DFT results

compound, space group, method, remark, result
F6 Mg1 Na2 Zn1, Fm-3m, DFT-HSE06, doubtful, orientationally averaged effective hole mass (harmonic average) 4.472 m₀
Ca1 Cl2 Cs2 I2, I4/mmm, DFT-PBEsol, -, orientationally averaged effective hole mass (harmonic average) 1.202 m₀; ω_max(Γ) of the simulation cell 255.5 cm⁻¹
Ag1 Au1 S1, P2_1/m, rVV10, doubtful, orientationally averaged effective hole mass (harmonic average) 0.228 m₀
O5 Pd2 Y2, P4_2/m, WC, -, orientationally averaged effective hole mass (harmonic average) 2.934 m₀
Ge1 Pd2 Si1 Ti2, R3m, DFT-r2SCAN, -, orientationally averaged effective hole mass (harmonic average) 0.809 m₀
Mg2 Se1 Te5 Zn4, P3m1, DFT-r2SCAN, -, orientationally averaged effective hole mass (harmonic average) 0.328 m₀
As2 Cs3 Li3, R-3m, SCAN+rVV10, -, orientationally averaged effective hole mass (harmonic average) 1.927 m₀
Sc2In3Ga3N8, P3m1, DFT (LDA), -, orientationally averaged effective hole mass (harmonic average) 0.423 m₀
Ga2 Mg1 O6 Sn1, P-3m1, r2SCAN+rVV10, -, orientationally averaged effective hole mass (harmonic average) 1.275 m₀
InGa4Al3Sb8, R3m, DFT-r2SCAN, -, orientationally averaged effective hole mass (harmonic average) 0.137 m₀
Au1 Cd1 Cs1 Te2, Cmme, r2SCAN+rVV10, -, orientationally averaged effective hole mass (harmonic average) 0.561 m₀
Cl1 I1 Sb2 Se2, C2/m, r2SCAN+D3(BJ), -, "orientationally averaged effective hole mass (harmonic average) 0.787 m₀; ω_max(Γ) of the simulation cell 221.4 cm⁻¹; energy of mixing ΔE_mix (reference states: SbSeCl and SbSeI, both in space group R-3m) -2.163 meV atom⁻¹"